Computed values

Task: estimate the LAK on r2SCAN geometries result for an O atom (bonded to 1 In, 2 Ga and 2 Zn at 1.95 to 2.52 Å) in amorphous InGaZnO4 (defect-free, quenched sample 6) (remark: such values missed their lab check; a learned potential made the glass).
Answer: ¹⁷O C_Q 1.37 MHz